DFT results

1. ordered SnS₁.₅Te₀.₅ in P3m1, #156, neutral Te on the Sn site (Te_Sn) (next to 6 S), vs. pure elements, 24 atoms/cell: LAK (remark: doubtful: it includes the strain energy of another functional's geometry) formation energy E_f 2.04 eV
2. Zn₃CdTe₂Se₂ in Fmm2, #42: PBE electron effective mass 0.07 m_0
3. SnSiGeN₄ in Pm, #6: optB86b-vdW (remark: doubtful: it includes the strain energy of another functional's geometry) energy of mixing ΔE_mix (reference states: SnGe₂N₄ and SnSi₂N₄, both in space group Pm) -20.08 meV/atom
4. calcium zinc arsenide (CaZn₂As₂) in P3̄m1, #164, substitutional Mg on the Zn site (Mg_Zn), sublattice concentration 1/12: HSE06@PBE calculated largest energy gap near the Fermi level 1.220 eV, calculated energy separation between the highest filled and lowest empty states 1.220 eV
5. ordered Si₀.₅Sn₀.₅ in I4̄m2, #119, substitutional B on the Si site (B_Si) (next to 4 Si), B doping level: 16.7%: r2SCAN+D3(BJ) electronic DOS in a window of about ±0.4 eV centered on the Fermi energy 0.191 states/eV per atom
6. SnOS (001) in P2₁3, #198, 5.7 Å thick layer: HSEsol calculated band gap Eg 1.42 eV
7. HfZrSi2O8 in I-4: PBE mass density 6.262 g/cm³, mean NN distance 1.754 angstrom, length of lattice vector a 4.771 angstrom, length of lattice vector c 10.58 angstrom, average nearest-neighbor distance around Si (CN = 4) 1.675 angstrom
8. GeSi2N4 in R3m, neutral Ge vacancy (4-fold site), 28-atom cell, from the pure elements: LDA formation energy E_f 8.78 eV
9. GaAlAsSb in Pm, neutral Al-on-As antisite (site 1 of 4), 32-atom cell: PBE (remark: doubtful: the moment doesn't fit the electron count, so bands are partly filled on this k-mesh) total magnetization of the cell 1.549 Bohr magnetons, maximum site-projected spin moment 0.520 Bohr magnetons
10. SnPtS4 in C2/m, sheet, 1 layer: PBE+D3(BJ) mean NN distance 2.428 angstrom, thickness between the outermost atoms 2.827 angstrom, length of lattice vector a 3.603 angstrom, lattice parameter b 6.224 angstrom
11. Sc₂In₄AlGaN₈ in Amm2, #38: PET-OMat-S (machine-learned potential) (remark: doubtful: the cell and its end members may not have kept one structure) energy of mixing ΔE_mix (reference states: ScIn₂GaN₄ and ScIn₂AlN₄, both in space group Cmmm) -3.304 meV/atom
12. In₆SbAs₂P₃ in P31m, #157: PBE formation energy per atom -0.19 eV per atom
13. indium sulfide (In₂S₃) in R3̄c, #167, (101̄1) slab, 8.2 Å thick layer: r²SCAN CBM depth below vacuum 5.23 eV
14. ordered GaSe₀.₅S₀.₅, neutral Ga vacancy defect (Vac_Ga) (next to 1 Ga, 2 S and 1 Se) in a sheet, supercell size: 36 atoms: PBE+D3 (remark: doubtful) ionization potential 5.74 eV
15. indium gallium aluminum phosphide (In₃Ga₂AlP₆) in P3m1, #156: LDA formation energy per atom -0.32 eV per atom
16. manganese nickel fluoride (Mn₃NiF₈) in P2/m, #10, neutral Mn vacancy defect (Vac_Mn) (site 2 of 2), supercell size: 24 atoms: PBEsol mean outward relaxation of the nearest neighbours around the defect 0.198 angstrom, maximum change in position of a host atom 0.312 angstrom
17. ordered Cs₀.₅Rb₀.₅F in R3̄m, #166: PBE cell volume per atom 26.1 Å³ per atom
18. Ti₃Ta₃C₄Si₂ in P3m1, #156, neutral interstitial Si (Siᵢ), supercell size: 48 atoms: PBE maximum change in position of a host atom 0.835 angstrom
19. orthorhombic tridymite (SiO₂) in C222₁, #20, (110) slab, 4.4 Å thick layer: SCAN CBM depth below vacuum 2.69 eV; vs experiment: SiO2 (amorphous): electron affinity 0.9 eV (300 K, approximate)
20. cesium magnesium bromide (CsMgBr₃) in P6₃/mmc, #194: PET-OMat-S (machine-learned potential) formation energy per atom -1.80 eV per atom
21. wurtzite SiC (101̄0), 10.7 Å slab, dangling bonds saturated with H: HSE06 ionization potential 5.55 eV
22. TaRu2Al in P4/mmm, (110) surface, 6.6 Å film: PBE specific surface energy 2.43 J m-2
23. NiPtGeSi in Pmn21, (100) surface, 7.1 Å film: PBEsol workfunction 4.83 eV
24. CaC2-type BaO₂ (001), 3.4 Å thick layer: r2SCAN+rVV10 specific surface energy 0.48 J m-2
25. In₄PAs₂Sb in Cmmm, #65: PET-OMat-S (machine-learned potential) cell volume per atom 24.4 Å³ per atom
26. Sc7InN8 in Cmmm: PBE length of lattice vector a 6.399 angstrom, lattice parameter b 18.18 angstrom, length of lattice vector c 3.210 angstrom
27. dhcp Cu (0001), 10.5 Å thick layer: PBE+D4 (remark: doubtful: it includes the strain energy of another functional's geometry) specific surface energy 1.96 J m-2; vs experiment: Cu (Fm-3m): mean surface energy 1.725 J/m² (crystal-vapor)
28. lead germanide (PbGe₃) in P6₃mc, #186, substitutional In on the Pb site (In_Pb), sublattice concentration 1/8: PBE (remark: doubtful) electronic DOS in a window of about ±0.4 eV centered on the Fermi energy 0.146 states/eV per atom
29. ScAuGe in P63mc: PBE (remark: doubtful) electronic DOS in a window of about ±0.2 eV centered on the Fermi energy 0.181 states/eV per atom
30. barium aluminum tantalum oxide (Ba₂AlTaO₆) in P4/mmm, #123, neutral Ba vacancy defect (Vac_Ba), supercell size: 40 atoms: PBE (remark: doubtful: the moment doesn't fit the electron count, so bands are partly filled on this k-mesh) total magnetization of the cell 1.809 Bohr magnetons, maximum site-projected spin moment 0.199 Bohr magnetons
31. Si2C in Fd-3m: r²SCAN formation energy per atom 0.81 eV per atom
32. In3GaTe3Se in Immm: WC electronic DOS in a window of about ±0.4 eV centered on the Fermi energy 0.400 states/eV per atom